Computed values

nickel silicide Ni₂Si₃ (P6₃/mmc), lead dissolved at low concentration; r²SCAN; enthalpy of dissolution per Pb atom: 1.66 eV; E_sol(Pb) at the solubility limit: 1.66 eV; Pb-induced volume change per dopant atom: 12.7 Å³; Pb–vacancy binding energy: 0.52 eV
nickel monosilicide (NiSi) (Pmmn), lead dissolved at low concentration; r²SCAN; enthalpy of dissolution per Pb atom: 3.13 eV; E_sol(Pb) at the solubility limit: 3.13 eV; Pb-induced volume change per dopant atom: 14.2 Å³
NiIr₃ intermetallic (I4/mmm), lead dissolved at low concentration; r²SCAN; enthalpy of dissolution per Pb atom: 1.89 eV; E_sol(Pb) at the solubility limit: 1.89 eV; Pb-induced volume change per dopant atom: 7.6 Å³
tantalum niobium carbide TaNbC₂ (R3̄m), lead dissolved at low concentration; r²SCAN; enthalpy of dissolution per Pb atom: 6.28 eV; E_sol(Pb) at the solubility limit: 6.28 eV; Pb-induced volume change per dopant atom: 8.8 Å³